DFT results

Calculations on AlCl2Br in C2/m with LDA (remark: doubtful: it relaxed to a cell whose proportions differ from the given one's by over 8%) yield a calculated band gap of 4.21 eV.
With PBEsol+U, we obtain for an atomically thin sheet of ZrNI an IP of 5.78 eV.
Calculations on VO in F-43m with N12 (remark: not the ground state; doubtful) yield an energy difference ΔE with respect to the R-3m phase of 146.7 meV per atom.
With PET-OMat-S (machine-learned potential), we obtain for VCoGe in P4/nmm a lowest ω_opt(Γ) (< 0 if imaginary) of 118.0 cm^-1.
With r²SCAN, we obtain for ZrNi4S4 in I-42m a mean atomic volume of 16.6 Å³ per atom.
Calculations on ScTiMn2Cu8Ga4 in I4/mmm with PET-OMat-S (machine-learned potential) yield an isotropic shear modulus μ (Hill approximation) of 38.40 GPa, an aggregate Young's modulus Y (VRH) of 103.9 GPa, a second-order elastic constant C11 of 137.0 GPa, a second-order elastic constant C12 of 107.1 GPa, a second-order elastic constant C13 of 110.0 GPa and a second-order elastic constant C33 of 127.2 GPa.
With HSE, we obtain for TiAg2Al in Fm-3m an electronic DOS in a window of about ±0.2 eV centered on the Fermi energy of 0.410 states/eV per atom, a ⟨vF⟩ of 5.385 10⁵ m/s, an isotropic shear modulus μ (Hill approximation) of 32.30 GPa, an aggregate Young's modulus Y (VRH) of 89.12 GPa, a second-order elastic constant C11 of 132.2 GPa and a second-order elastic constant C12 of 118.6 GPa.
With rev-vdW-DF2, we obtain for Ge4SSe2Te in Pm (+3% shear, axes [010] and [100]) (remark: doubtful) an electron band mass of 0.27 m_e.